Simulation summary

monoclinic B2Cu2S2SeTe (space group C2) by r2SCAN+D3(BJ) (remark: doubtful: it includes the strain energy of another functional's geometry) -> mixing enthalpy with respect to I212121 CuBSSe and I212121 CuBSTe 9.558 meV atom⁻¹